Computed values

Within r2SCAN+rVV10, C20H12N4NiS8 (P-1) is found to have a g(EF) of 0.11 per eV per atom.
Co2Sb3 (R-3c) was studied in r2SCAN, where its g(EF) equals 0.54 per eV per atom.